Calculated properties

r2SCAN predicts that Rb₂IrBr₂F₄ (space group I4/mmm, tetragonal) has a me* (DOS) of 11 mₑ, an effective density of states in the conduction band at 300 K of 8.6e+20 cm⁻³, a spacing of the two lowest conduction bands in the spin channel of the CBM of 1.64 eV, a spin splitting between the conduction band edges of 1.29 eV, a valence-band hole effective mass of 2.6 mₑ and a density-of-states mass md* for holes of 3.3 mₑ.
r2SCAN gives NaMnVSe₃ (space group P2₁/m, monoclinic) a me* (DOS) of 2.2 mₑ, an effective density of states in the conduction band at 300 K of 8.3e+19 cm⁻³, a spacing of the two lowest conduction bands in the spin channel of the CBM of 0.09 eV, a valence-band hole effective mass of 0.88 mₑ, a density-of-states mass md* for holes of 3.1 mₑ and an effective density of states in the valence band at 300 K of 1.4e+20 cm⁻³.
r2SCAN+rVV10 predicts that AgPbBrCl₂ (space group P2₁/m, monoclinic) has a me* (DOS) of 0.46 mₑ, an effective density of states in the conduction band at 300 K of 7.8e+18 cm⁻³, a gap to the next-higher conduction band of 1.04 eV, a valence-band hole effective mass of 3.1 mₑ, a density-of-states mass md* for holes of 6.9 mₑ and an effective density of states in the valence band at 300 K of 4.5e+20 cm⁻³.
r2SCAN predicts that FrNa₂Cu₃P₂ (space group R3̄m, rhombohedral) has a me* (DOS) of 0.24 mₑ, an effective density of states in the conduction band at 300 K of 2.9e+18 cm⁻³, a gap to the next-higher conduction band of 1.24 eV, a valence-band hole effective mass of 0.51 mₑ, a density-of-states mass md* for holes of 1.1 mₑ and an effective density of states in the valence band at 300 K of 2.7e+19 cm⁻³.
r2SCAN+rVV10 gives C₁₂H₁₅N₅O₃ (space group P1̄, triclinic) a me* (DOS) of 7.4 mₑ, an effective density of states in the conduction band at 300 K of 5.1e+20 cm⁻³, a gap to the next-higher conduction band of 0.04 eV, a valence-band hole effective mass of 40 mₑ, a density-of-states mass md* for holes of 11 mₑ and an effective density of states in the valence band at 300 K of 9.2e+20 cm⁻³.
r2SCAN+U predicts that RaCr(PO₄)₂ (space group C2/m, monoclinic) has a me* (DOS) of 2.0 mₑ, an effective density of states in the conduction band at 300 K of 7.3e+19 cm⁻³, a spacing of the two lowest conduction bands in the spin channel of the CBM of 3.04 eV, a spin splitting between the conduction band edges of 2.33 eV, a valence-band hole effective mass of 3.4 mₑ and a density-of-states mass md* for holes of 4.3 mₑ.
r2SCAN+rVV10 predicts that K₂AlBr₅ (space group I4mm, tetragonal) has a me* (DOS) of 0.48 mₑ, an effective density of states in the conduction band at 300 K of 8.4e+18 cm⁻³, a gap to the next-higher conduction band of 1.21 eV, a valence-band hole effective mass of 2.7 mₑ, a density-of-states mass md* for holes of 3.8 mₑ and an effective density of states in the valence band at 300 K of 1.9e+20 cm⁻³.
r2SCAN predicts that K₃ScNp₂O₉ (space group P3̄m1, trigonal) has a me* (DOS) of 7.0 mₑ, an effective density of states in the conduction band at 300 K of 4.6e+20 cm⁻³, a spacing of the two lowest conduction bands in the spin channel of the CBM of 0.00 eV, a density-of-states mass md* for holes of 44 mₑ, an effective density of states in the valence band at 300 K of 7.4e+21 cm⁻³ and a VB1–VB2 splitting in the spin channel of the VBM of 0.34 eV.
r2SCAN+rVV10 gives C13H15N2O5PS (space group P-1) a me* (DOS) of 10 mₑ, an effective density of states in the conduction band at 300 K of 8.4e+20 cm⁻³, a gap to the next-higher conduction band of 0.07 eV, a valence-band hole effective mass of 5.7 mₑ, a density-of-states mass md* for holes of 7.5 mₑ and an effective density of states in the valence band at 300 K of 5.1e+20 cm⁻³.
r2SCAN+U predicts that LiNi(SO₄)F (space group P1̄, triclinic) has a me* (DOS) of 22 mₑ, an effective density of states in the conduction band at 300 K of 2.6e+21 cm⁻³, a spacing of the two lowest conduction bands in the spin channel of the CBM of 0.01 eV, a valence-band hole effective mass of 7.0 mₑ, a density-of-states mass md* for holes of 8.3 mₑ and an effective density of states in the valence band at 300 K of 6e+20 cm⁻³.
r2SCAN predicts that Np2O(PO4)2 (space group Cmce) has a me* (DOS) of 6.2 mₑ, an effective density of states in the conduction band at 300 K of 3.8e+20 cm⁻³, a spacing of the two lowest conduction bands in the spin channel of the CBM of 0.00 eV, a spin splitting between the conduction band edges of 0.81 eV, a valence-band hole effective mass of 8.3 mₑ and a density-of-states mass md* for holes of 12 mₑ.
r2SCAN+U gives HgMnO3 (space group P-1) a me* (DOS) of 1.1 mₑ, an effective density of states in the conduction band at 300 K of 2.8e+19 cm⁻³, a spacing of the two lowest conduction bands in the spin channel of the CBM of 0.46 eV, a valence-band hole effective mass of 4.7 mₑ, a density-of-states mass md* for holes of 7.3 mₑ and an effective density of states in the valence band at 300 K of 5e+20 cm⁻³.
r2SCAN predicts that Ra₂InNbO₆ (space group Fm3̄m, cubic) has a me* (DOS) of 5.4 mₑ, an effective density of states in the conduction band at 300 K of 3.1e+20 cm⁻³, a gap to the next-higher conduction band of 0.27 eV, a valence-band hole effective mass of 2.4 mₑ, a density-of-states mass md* for holes of 10 mₑ and an effective density of states in the valence band at 300 K of 8.5e+20 cm⁻³.
r2SCAN gives Cs₃ZnF₅ (space group I4/mcm, tetragonal) a me* (DOS) of 0.53 mₑ, an effective density of states in the conduction band at 300 K of 9.6e+18 cm⁻³, a gap to the next-higher conduction band of 1.02 eV, a valence-band hole effective mass of 3.0 mₑ, a density-of-states mass md* for holes of 17 mₑ and an effective density of states in the valence band at 300 K of 1.7e+21 cm⁻³.
r2SCAN+U+rVV10 gives MnSO3·3H2O (space group P212121) a me* (DOS) of 2.0 mₑ, an effective density of states in the conduction band at 300 K of 7.2e+19 cm⁻³, a spacing of the two lowest conduction bands in the spin channel of the CBM of 0.08 eV, a valence-band hole effective mass of 39 mₑ, a density-of-states mass md* for holes of 11 mₑ and an effective density of states in the valence band at 300 K of 9.7e+20 cm⁻³.
r2SCAN+rVV10 predicts that PdC10N2H10Cl6 (space group P-1) has a me* (DOS) of 4.6 mₑ, an effective density of states in the conduction band at 300 K of 2.5e+20 cm⁻³, a gap to the next-higher conduction band of 0.26 eV, a density-of-states mass md* for holes of 18 mₑ, an effective density of states in the valence band at 300 K of 2e+21 cm⁻³ and a VB1–VB2 splitting of 0.01 eV.
r2SCAN predicts that RaIrF₆ (space group R3̄m, rhombohedral) has a me* (DOS) of 9.2 mₑ, an effective density of states in the conduction band at 300 K of 7e+20 cm⁻³, a spacing of the two lowest conduction bands in the spin channel of the CBM of 2.76 eV, a spin splitting between the conduction band edges of 2.52 eV, a valence-band hole effective mass of 14 mₑ and a density-of-states mass md* for holes of 8.5 mₑ.
r2SCAN+rVV10 gives C₁₂H₁₆Br₄CuN₂ (space group P1̄, triclinic) a me* (DOS) of 14 mₑ, an effective density of states in the conduction band at 300 K of 1.4e+21 cm⁻³, a spacing of the two lowest conduction bands in the spin channel of the CBM of 1.78 eV, a valence-band hole effective mass of 43 mₑ, a density-of-states mass md* for holes of 11 mₑ and an effective density of states in the valence band at 300 K of 9.4e+20 cm⁻³.
r2SCAN gives Zn₂TiO₄ (space group C2/m, monoclinic) a me* (DOS) of 2.4 mₑ, an effective density of states in the conduction band at 300 K of 9.4e+19 cm⁻³, a gap to the next-higher conduction band of 0.65 eV, a valence-band hole effective mass of 1.7 mₑ, a density-of-states mass md* for holes of 3.3 mₑ and an effective density of states in the valence band at 300 K of 1.5e+20 cm⁻³.
r2SCAN+rVV10 gives C₉H₇AgN₂ (space group P2₁, monoclinic) a me* (DOS) of 2.3 mₑ, an effective density of states in the conduction band at 300 K of 8.5e+19 cm⁻³, a gap to the next-higher conduction band of 0.09 eV, a valence-band hole effective mass of 13 mₑ, a density-of-states mass md* for holes of 8.9 mₑ and an effective density of states in the valence band at 300 K of 6.7e+20 cm⁻³.
r2SCAN+U+rVV10 predicts that CsZn₂CrBr₈ (space group R3̄, rhombohedral) has a me* (DOS) of 8.6 mₑ, an effective density of states in the conduction band at 300 K of 6.3e+20 cm⁻³, a spacing of the two lowest conduction bands in the spin channel of the CBM of 0.03 eV, a spin splitting between the conduction band edges of 1.41 eV, a valence-band hole effective mass of 4.8 mₑ and a density-of-states mass md* for holes of 8.5 mₑ.
r2SCAN+U predicts that CeOF (space group R-3m) has a me* (DOS) of 5.1 mₑ, an effective density of states in the conduction band at 300 K of 2.9e+20 cm⁻³, a spacing of the two lowest conduction bands in the spin channel of the CBM of 0.18 eV, a spin splitting between the conduction band edges of 0.36 eV, a valence-band hole effective mass of 22 mₑ and a density-of-states mass md* for holes of 9.8 mₑ.
r2SCAN+rVV10 gives C₂H₂Cu₃I₂N₃ (space group P2/c, monoclinic) a me* (DOS) of 3.3 mₑ, an effective density of states in the conduction band at 300 K of 1.5e+20 cm⁻³, a gap to the next-higher conduction band of 0.00 eV, a valence-band hole effective mass of 1.4 mₑ, a density-of-states mass md* for holes of 4.4 mₑ and an effective density of states in the valence band at 300 K of 2.3e+20 cm⁻³.
r2SCAN gives Cs₃V₅O₁₄ (space group P31m, trigonal) a me* (DOS) of 6.7 mₑ, an effective density of states in the conduction band at 300 K of 4.4e+20 cm⁻³, a gap to the next-higher conduction band of 0.00 eV, a valence-band hole effective mass of 3.6 mₑ, a density-of-states mass md* for holes of 11 mₑ and an effective density of states in the valence band at 300 K of 9.3e+20 cm⁻³.